Measurements on Y3Al5O12 (Ia-3d) find a band gap of 6.6 eV (garnet).
Q: What does G0W0 with the Bethe-Salpeter equation (from r²SCAN) give for YAG (Y3Al5O12) in Ia-3d?
A: The calculated optical band gap (G0W0-BSE) is 6.63 eV, the lowest direct exciton energy (G0W0+BSE) is 6.63 eV and the calculated exciton binding energy included in the optical gap is 0.79 eV.

Q: What does DFT-r2SCAN give for ScTi8O6 in P2/m?
A: The modulus of elasticity in shear is 120 GPa and the E is 295 GPa.

Task: estimate the DFT-HSE06 result for LaPrF6 in P321 (remark: 4f levels left out).
Answer: calculated bandgap 9.87 eV

Q: What does DFT-r2SCAN give for KAg2Se2 in P4/mmm (NSP calculation)?
A: The formation energy is -0.53 eV atom⁻¹.

Task: estimate the DFT-HSE06 result for LaBN2 in R-3c.
Answer: magnetization M 0.00 Bohr magnetons per atom

Q: What does DFT-r2SCAN give for CsSc9Ir8Pt4Al5Te2 in P3m1 (remark: the magnetic order is undecided)?
A: The magnetization M is 0.03 Bohr magnetons per atom.

Q: What does RPA on RPBE's orbitals, for r²SCAN+rVV10's lowest face give for rock-salt lanthanum monoxide in Fm-3m?
A: The surface energy in the random phase approximation is 1.07 J/m^2.

Task: estimate the DFT-r2SCAN result for BaPd2Si2 in P4/mmm.
Answer: formation energy -0.65 eV atom⁻¹

Task: estimate the DFT-r2SCAN result for Sc2SiTe in R-3m.
Answer: magnetization M 0.00 Bohr magnetons per atom

Q: What does r²SCAN+rVV10 give for CsSc3S5 in P2_1/m?
A: The compression modulus is 48 GPa.

Task: estimate the r²SCAN+rVV10 result for Cs2PdAu2 in Cmce.
Answer: compression modulus 36 GPa

Task: estimate the DFT-r2SCAN result for a (10-12)-oriented surface of La5Ge3C in P6_3/mcm.
Answer: surface energy γ 0.79 J/m^2